crystal; space group; theory; direct optical absorption onset E_onset at 1 μm⁻¹ [eV]; theoretical absorption onset relative to the band gap [eV]; direct optical absorption onset E_onset at 10 μm⁻¹ [eV]; direct-transition absorption coefficient α(589 nm) [per μm]; η_max of an ideal 0.5 μm thick solar cell (direct transitions only) [%]
Rb3ClF2; Immm, #71; r2SCAN+rVV10 shifted to the HSE06 gap; 6.64; 0.24; 7.39; 0.00; 0.0
PtS4F; P-1; r2SCAN+rVV10 shifted to the HSE06 gap; 2.90; 0.27; 3.15; 0.00; 5.3